DFT (r2SCAN) run on β-Si3N4, H_i–C_Si center, spin magnetic moments of 0 and 1 μB in charge states -1 and -2, respectively (remark: it has rearranged away from the named sites; one charge is never the lowest (negative U)) finished: mass-weighted displacement ΔQ between the charge states (-1/-2) = 3.47 amu^½ Å, largest displacement of an atom between the charge states (-1/-2) = 0.64 Å
DFT (r2SCAN) run on 4H-SiC, Vac_Si–Vac_Si center, kk configuration on Si sites, total magnetic moment 3 μ_B for q = -1 and 4 μ_B for q = -2 (remark: the same atoms are lower as another defect; the spin is unsure; the pair isn't bound at some charges) finished: mass-weighted displacement ΔQ between the charge states (-1/-2) = 3.31 amu^½ Å, largest displacement of an atom between the charge states (-1/-2) = 0.46 Å
HISS run on low quartz (SiO2), Be_Si, spin magnetic moments of 1 and 0 μB in charge states -1 and -2, respectively finished: mass-weighted displacement ΔQ between the charge states (-1/-2) = 2.98 amu^½ Å, largest displacement of an atom between the charge states (-1/-2) = 0.28 Å
DFT (r2SCAN) run on ZnGaInO4 (space group #10), Vac_O–Hf_In center, cation-ordered cell, In site with 6 O neighbours (mean In–O 2.19 Å), O site with 1 Ga + 3 In neighbours (mean 2.15 Å), total moment 0 μB at q = +3 and 1 μB at q = +2 (remark: one charge is never the lowest (negative U); the pair isn't bound at some charges) finished: mass-weighted displacement ΔQ between the charge states (+3/+2) = 3.92 amu^½ Å, largest displacement of an atom between the charge states (+3/+2) = 0.19 Å
DD-r2SCAN run on monoclinic ZrO2 (space group P21/c), S on O's site, on the O site with 3 Zr neighbours at a mean 2.09 Å, net spin 1 μB at charge +5 and 0 μB at charge +4, in a metastable form at charge +4 (remark: it has rearranged away from the named sites; one charge is never the lowest (negative U); an unsure charge correction) finished: mass-weighted displacement ΔQ between the charge states (+5/+4) = 2.35 amu^½ Å, largest displacement of an atom between the charge states (+5/+4) = 0.15 Å
DD-r2SCAN run on sapphire (Al2O3), Ru_Al, total magnetization (μB): 1 for q = -2, 2 for q = -3, metastable minimum for q = -2 (remark: one charge is never the lowest (negative U)) finished: mass-weighted displacement ΔQ between the charge states (-2/-3) = 3.75 amu^½ Å, largest displacement of an atom between the charge states (-2/-3) = 0.30 Å
DFT (r2SCAN) run on monoclinic HfO2, Vac_O–F_O center, O sites with 3 Hf ligands, mean bond length 2.08 Å, and 3 Hf ligands, mean bond length 2.08 Å, net spin moment 1 μB when the charge is +2 and 0 μB when it is +1, metastable geometry at charge +1 (remark: the pair isn't bound at some charges) finished: mass-weighted displacement ΔQ between the charge states (+2/+1) = 3.34 amu^½ Å, largest displacement of an atom between the charge states (+2/+1) = 0.16 Å
hybrid DFT (HSE06) run on zinc-blende SiGe, S_Si, chemically ordered alloy, total spin moment of 0 μ_B in the +2 charge state and 1 μ_B in the +1 charge state finished: mass-weighted displacement ΔQ between the charge states (+2/+1) = 0.60 amu^½ Å, largest displacement of an atom between the charge states (+2/+1) = 0.02 Å